DFT results

We ran HSE06 on Si(110)/NiSi2(110) heterointerface with Al atoms occupying Si sites (1.59×10¹⁴/cm²) (remark: an idealized interface; the same calculation in r2SCAN failed its lab check) and found that its energy change on moving the impurity from the main interface site to a substitutional site in the silicon interior is 2.11 eV, its energy at the substitutional site in the third Si atomic layer relative to the main interface site is 1.68 eV, its total energy with the impurity replacing Si in the first atomic layer of NiSi2 minus that with it at the main interface site is 0.00 eV, its dopant energy on the Si lattice site in the second NiSi2 atomic layer from the interface, relative to the primary interface site is 0.00 eV and its relative energy (Si site in bulk-like NiSi2 vs. main interface site) is -0.03 eV.

When N in place of Ge or Si at the interface of Si0.5Ge0.5 on Si(110) (1.19×10¹⁴ per cm²) is calculated with r2SCAN (remark: another sort of site lies lower; the alloy is an ordered stand-in), the total energy with the impurity replacing Si in the first atomic layer of Si0.5Ge0.5 minus that with it at the main interface site is 0.06 eV, the relative energy (Ge site in bulk-like Si0.5Ge0.5 vs. main interface site) is 0.02 eV and the relative energy (Si site in bulk-like Si0.5Ge0.5 vs. main interface site) is 0.08 eV.

When interstitial F at the SiO2/Si(001) interface, rough model (1.69×10¹⁴/cm²) is calculated with HSE06 (remark: another sort of site lies lower; energies inside the insulator are largely the cost of charging the slab; a lone dopant may differ; an idealized interface; this method failed its lab check), the E(interstitial in Si interior) − E(main interface site) is 1.74 eV, the ΔE (interface interstitial minus main interface site) is 0.00 eV and the ΔE_site (O-substitutional, at interface, main interface site = 0) is -0.17 eV.

When GaAs on Ge(001) with Tl incorporated on Ge sites at the interface (1.55×10¹⁴/cm²) is calculated with r2SCAN, the energy change on moving the impurity from the main interface site to a substitutional site in the germanium interior is 0.60 eV, the ΔE (substituting for Ge in Ge atomic layer 7, with respect to the main interfacial site) is 0.61 eV, the energy at the substitutional site in the third Ge atomic layer relative to the main interface site is 0.61 eV, the E_rel (substitutional, Ge atomic layer 2, main interface site = 0) is 0.65 eV and the relative energy when substituting for Ge in the first Ge atomic layer (main interface site = 0) is 0.00 eV.

When phosphorus occupying the nitrogen site at the boundary between the AlN layer and the underlying GaN(0001) (2.85×10¹⁴/cm²) is calculated with r2SCAN, the relative energy (N site in bulk-like GaN vs. main interface site) is 0.00 eV, the ΔE (replacing N in GaN atomic layer 6, with respect to the main interface site) is 0.00 eV, the energy to move the impurity from the main interface site to the N site in the fourth atomic layer of GaN is 0.00 eV, the dopant energy on the N lattice site in the second GaN atomic layer from the interface, relative to the primary interface site is 0.00 eV and the relative energy (N site in bulk-like AlN vs. main interface site) is 1.51 eV.

When B in place of Si at the interface of Pt2Si(001) on Si(001) (1.69×10¹⁴ per cm²) is calculated with HSE06 (remark: the contact is strongly strained; an idealized interface; the same calculation in r2SCAN failed its lab check), the energy change on moving the impurity from the main interface site to a substitutional site in the silicon interior is 0.57 eV, the energy at the substitutional site in the third Si atomic layer relative to the main interface site is 0.11 eV, the relative energy when substituting for Si in the first Si atomic layer (main interface site = 0) is 0.00 eV and the relative energy (Si site in bulk-like Pt2Si vs. main interface site) is 1.28 eV.

When H as an interstitial at the interface of PtSi(110) on Si0.5Ge0.5(111) (1.25×10¹⁴ per cm²) is calculated with HSE06 (remark: another sort of site lies lower; an idealized interface; the same calculation in r2SCAN failed its lab check), the ΔE (interstitial in Si0.5Ge0.5 interior minus main interface site) is 1.65 eV, the ΔE (interface interstitial minus main interface site) is 0.00 eV and the ΔE (interstitial in PtSi interior minus main interface site) is 1.58 eV.

When C_Si substitutional impurity at the Ti5Si3(0001)∥Si(111) interface (1.95×10¹⁴/cm²) is calculated with HSE06 (remark: another sort of site lies lower; the contact is strongly strained; a lone dopant may differ; an idealized interface; the same calculation in r2SCAN failed its lab check), the energy change on moving the impurity from the main interface site to a substitutional site in the silicon interior is 2.69 eV, the energy at the substitutional site in the third Si atomic layer relative to the main interface site is 2.45 eV, the dopant energy on the Si lattice site in the second Ti5Si3 atomic layer from the interface, relative to the primary interface site is 0.00 eV, the ΔE (interface interstitial minus main interface site) is -0.96 eV and the relative energy (Si site in bulk-like Ti5Si3 vs. main interface site) is 3.63 eV.

We ran HSE06 on sulfur occupying the nitrogen site at the boundary between the AlN layer and the underlying GaN(0001) (2.85×10¹⁴/cm²) and found that its relative energy (N site in bulk-like GaN vs. main interface site) is 0.00 eV, its energy to move the impurity from the main interface site to the N site in the fourth atomic layer of GaN is 0.00 eV, its dopant energy on the N lattice site in the second GaN atomic layer from the interface, relative to the primary interface site is 0.07 eV and its relative energy (N site in bulk-like AlN vs. main interface site) is 0.56 eV.

We ran r2SCAN on GaAs on Ge(110) with N incorporated on Ge sites at the interface (1.46×10¹⁴/cm²) and found that its energy change on moving the impurity from the main interface site to a substitutional site in the germanium interior is 0.32 eV, its E(Ge site, 4th atomic layer of Ge) − E(main interface site) is 0.32 eV, its E_rel (substitutional, Ge atomic layer 2, main interface site = 0) is 0.29 eV, its relative energy when substituting for Ge in the first Ge atomic layer (main interface site = 0) is 0.00 eV and its ΔE (interface interstitial minus main interface site) is 0.03 eV.

We ran HSE06 on substitutional Bi on Ge or Si sites at the Si0.75Ge0.25/Si(001) interface (1.69×10¹⁴/cm²) (remark: the alloy is an ordered stand-in) and found that its energy change on moving the impurity from the main interface site to a substitutional site in the silicon interior is 0.04 eV, its E_rel (substitutional, Si atomic layer 2, main interface site = 0) is 0.02 eV, its dopant energy on the Ge lattice site in the second Si0.75Ge0.25 atomic layer from the interface, relative to the primary interface site is 0.00 eV and its relative energy (Ge site in bulk-like Si0.75Ge0.25 vs. main interface site) is 0.00 eV.

When Te in place of Ge or Si at the interface of Ge on Si(001) (1.69×10¹⁴ per cm²) is calculated with HSE06, the energy change on moving the impurity from the main interface site to a substitutional site in the silicon interior is -0.01 eV, the energy at the substitutional site in the third Si atomic layer relative to the main interface site is 0.00 eV, the E_rel (substitutional, Si atomic layer 2, main interface site = 0) is 0.02 eV and the energy change on moving the impurity from the main interface site to a substitutional site in the germanium interior is 0.09 eV.

We ran r2SCAN on Se-for-Si substitution at the C49-TiSi2(021)//Si(110) interface (1.19×10¹⁴/cm²) (remark: another sort of site lies lower; the contact is strongly strained; an idealized interface; this method failed its lab check) and found that its total-energy difference between the dopant on an Si site in the fourth atomic layer of C49-TiSi2 and the dopant at the main interface site is 0.27 eV and its substitutional impurity energy on the Si site in bulk C49-TiSi2, relative to the main interface site is 1.48 eV.

We ran HSE06 on In_Si substitutional defect at the Si(001)-SiO2 interface, graded-interface model (1.69×10¹⁴/cm²) (remark: energies inside the insulator are largely the cost of charging the slab; a lone dopant may differ; an idealized interface; this method failed its lab check) and found that its energy change on moving the impurity from the main interface site to a substitutional site in the silicon interior is 0.42 eV, its energy at the substitutional site in the third Si atomic layer relative to the main interface site is 0.16 eV and its E_rel (substitutional, Si atomic layer 2, main interface site = 0) is 0.00 eV.

We ran r2SCAN on N in place of Ge or Si at the interface of SiO2 on Si0.75Ge0.25(001) (1.66×10¹⁴ per cm²) (remark: another sort of site lies lower; energies inside the oxide are probably several eV too high; a lone dopant may differ; an idealized interface; this method failed its lab check) and found that its relative energy (Ge site in bulk-like Si0.75Ge0.25 vs. main interface site) is 1.34 eV, its ΔE (interstitial in Si0.75Ge0.25 interior minus main interface site) is 1.00 eV, its relative energy (Si site in bulk-like Si0.75Ge0.25 vs. main interface site) is 1.39 eV, its ΔE (replacing Ge in Si0.75Ge0.25 atomic layer 6, with respect to the main interface site) is 1.36 eV, its relative energy ΔE at the substitutional Ge site in the third atomic layer of Si0.75Ge0.25 (main interface site taken as zero) is 1.41 eV and its dopant energy on the Ge lattice site in the second Si0.75Ge0.25 atomic layer from the interface, relative to the primary interface site is 0.38 eV.

We ran HSE06 on substitutional Y on the Ti site at the TiSi(001)/Si(111) interface (1.95×10¹⁴/cm²) (remark: the contact is strongly strained; an idealized interface; the same calculation in r2SCAN failed its lab check) and found that its total energy with the impurity replacing Ti in the first atomic layer of TiSi minus that with it at the main interface site is 0.00 eV and its relative energy (Ti site in bulk-like TiSi vs. main interface site) is 0.75 eV.